Computed values

PdTe (palladium monotelluride) [Fm-3m] by GGA-PBEsol -> D(E) averaged from about 0.2 eV below to about 0.2 eV above E_F 0.607 states/eV per atom, average Fermi velocity 9.554 10⁵ m/s, Voigt–Reuss–Hill shear modulus 22.05 GPa, Hill-averaged Young's modulus 62.12 GPa, relative total energy (P63/mmc phase taken as zero) 94.18 meV/atom, VRH Poisson's ratio 0.409
Ni4Co2FeMn [Pmm2] by GGA-PBEsol -> D(E) averaged from about 0.2 eV below to about 0.2 eV above E_F 1.006 states/eV per atom, spin polarization near E_F -9.03 %, largest local spin magnetic moment μ_spin 3.005 μB
GaAuSSe [P3m1], lattice parameters set to InGaSSe values by DFT-LDA -> D(E) averaged from about 0.2 eV below to about 0.2 eV above E_F 0.713 states/eV per atom, average Fermi velocity 3.985 10⁵ m/s
SnCd2SeTe2 [Immm], lattice parameters set to Pb2SnSeTe2 values by r²SCAN -> D(E) averaged from about 0.2 eV below to about 0.2 eV above E_F 0.223 states/eV per atom
Co4Ni [I4/mmm] by PBEsol+SOC -> D(E) averaged from about 0.2 eV below to about 0.2 eV above E_F 1.149 states/eV per atom, largest local spin magnetic moment μ_spin 1.664 μB, magnitude of the largest atomic orbital magnetic moment 0.078 μB
Au4Ge [P4/nbm] by PBEsol+SOC -> D(E) averaged from about 0.2 eV below to about 0.2 eV above E_F 0.256 states/eV per atom
Fe5Co2 [C2/m] by mBEEF -> D(E) averaged from about 0.2 eV below to about 0.2 eV above E_F 0.397 states/eV per atom, spin polarization near E_F -31.26 %, largest local spin magnetic moment μ_spin 2.687 μB
CTe2 (carbon ditelluride) [Cmce], external pressure of 3 GPa by rVV10 -> D(E) averaged from about 0.2 eV below to about 0.2 eV above E_F 0.133 states/eV per atom